Calculated properties

compound; case; method; remark; result
hydroxylated m-HfO2(-111) (2.3 terminal OH nm⁻², 2.3 bridging OH nm⁻²); "reaction O-H* + (O)2Hf(NEtMe)2* → (O)3Hf(NEtMe)* + HNEtMe (later ligand exchange; following O-H* + Hf(NEtMe)4 → O-Hf(NEtMe)3* + HNEtMe and then O-H* + O-Hf(NEtMe)3* → (O)2Hf(NEtMe)2* + HNEtMe; the grafted Hf is bonded to three O of the surface), 1.31 nm² cell"; RPBE//r2SCAN+rVV10; "r2SCAN+rVV10 missed its lab check on barriers; a lower path may exist; the path ends above the lowest product, and the step's own rise may be far lower"; overall barrier height, largest energy difference between any state and a later, higher one, counting desorption 1.28 eV
Pd(111) at a terrace loading of 1.0 F/nm²; etch step *Pd + *F → PdF(g) (the Pd is an adatom, and takes F from the terrace), 1.05 nm² cell; rev-vdW-DF2//r2SCAN+rVV10; "not checked against measurements; a higher saddle may lie on the way; its electronic state is in doubt; the open-shell product is less sure"; maximum energy climb along the path through desorption, from any state to a later one 2.74 eV
inward B diffusion at Ru(10-10); 1.4 B atoms/nm², from its most stable site on the surface to that up to 2.15 Å deep; RPBE on rescaled rev-vdW-DF2 geometries; not checked against measurements; ZPE-uncorrected overall barrier 1.41 eV
inward migration of O at the N-terminated (10-11) surface of ε-TaN; 1.2 O atoms/nm², from its most stable site on the surface to that up to 2.15 Å deep; BEEF-vdW on rescaled rev-vdW-DF2 geometries; not checked against measurements; ZPE-uncorrected overall barrier 2.70 eV
penetration of atomic oxygen into the scandium-terminated (010) surface of ScSi; axes c < a < b, 1.7 O atoms/nm², from its most stable site on the surface to that up to 2.15 Å deep; RPBE on rescaled rev-vdW-DF2 geometries; "not checked against measurements; run without spin, though it may be magnetic"; ZPE-uncorrected overall barrier 2.43 eV
hydroxylated α-Al2O3 substrate, (0001) face, bridging OH site density 15.3 nm⁻²; reaction O-H* + MgCp2 → O-Mg(C5H5)* + CpH (first ligand exchange), 1.37 nm² cell; rev-vdW-DF2//r2SCAN+rVV10; "r2SCAN+rVV10 missed its lab check on barriers; a higher saddle may lie on the way; the path ends above the lowest product, and the step's own rise may be far lower"; overall barrier height, largest energy difference between any state and a later, higher one, counting desorption 0.85 eV
MgF2(110); ligand transfer F* + GeCl4 → Cl* + GeFCl3, which hands Cl to a top Mg atom (originally bonded to 5 F), 1.58 nm² cell; RPBE//r2SCAN+rVV10; "r2SCAN+rVV10 missed its lab check on barriers; the ligand ends on another atom; the saddle covers only part of the step"; maximum energy climb along the path through desorption, from any state to a later one 0.80 eV
hydroxylated rutile SnO2(110) with 4.7 terminal OH and 4.7 bridging OH per nm²; reaction O-H* + Sn(tBu)(NMe2)3 → O-Sn(tBu)(NMe2)2* + HNMe2 (first ligand exchange), 1.29 nm² cell; HSE06-D3(BJ)//r2SCAN+rVV10; "r2SCAN+rVV10 missed its lab check on barriers; no saddle was found; sensitive to the slab's thickness; the barrier from the intact adsorbed state is unknown"; overall barrier height, largest energy difference between any state and a later, higher one, counting desorption 0.74 eV
ZrO2(001) (monoclinic phase), hydroxylated with 7.5 bridging OH/nm²; etch step *Zr + *OH + HF(g) + H2O(g) → *Zr-F + H2O(g) + H2O(g) (HF turning OH into H2O, with H2O as the proton's relay), 1.07 nm² cell; HSE06-D3(BJ)//r2SCAN+rVV10; "not checked against measurements; a better way to the gas may need less; the barrier may be largely the molecule's release from another site"; overall activation barrier including desorption (largest uphill energy difference from any state to a later one) 1.49 eV
inward diffusive transport of O at the mixed Co–Si termination of CoSi(100); the most weakly bound atom of an adsorbed layer of 5.1 O atoms/nm² (4 per cell), with the others left on the surface, from its most stable site on the surface to that up to 2.15 Å deep; rev-vdW-DF2; "not checked against measurements; the saddle leads to a state with another adatom moved"; ZPE-uncorrected overall barrier 1.68 eV
outward migration of atomic hydrogen at the silicon-terminated (110) surface of Mo3Si; the most weakly bound atom of an adsorbed layer of 10.3 H atoms/nm² (7 per cell), with the others left on the surface, from its most stable site 2.15 to 4.3 Å deep to that up to 2.15 Å deep; r2SCAN+rVV10 on rescaled rev-vdW-DF2 geometries; not checked against measurements; ZPE-uncorrected overall barrier 0.35 eV
α-cristobalite SiO2(101) with 4.9 single silanols per nm²; etch step (*O)3Si(NH2) + HF(g) + H2O(g) → (*O)2SiF(NH2) + *OH + H2O(g) (HF breaking the Si-O back bond, with H2O as the proton's relay), 1.63 nm² cell; HSE06-D3(BJ)//r2SCAN+rVV10; "r2SCAN+rVV10 missed its lab check on barriers; a better way to the gas may need less; a proton is already shared or passed in the adsorbed state; other bonds change too"; overall activation barrier including desorption (largest uphill energy difference from any state to a later one) 1.85 eV